Crystal	Space group	Theory	Volume [Å³/atom]
Na4Br3F	Pm-3m	PET-MAD-S 1.6 (machine-learned potential)	23.6